Computed values

- CsCu₃S₂ [C2/m]: PBEsol mean distance between the Cu site and its first-shell neighbors 2.488 angstrom
- Cu2Ge2Se3Te [Pm]: rev-vdW-DF2 mean distance between the Cu site and its first-shell neighbors 2.868 angstrom
- Cu₄SnSiO₈ [C2/m]: PBEsol mean distance between the Cu site and its first-shell neighbors 2.037 angstrom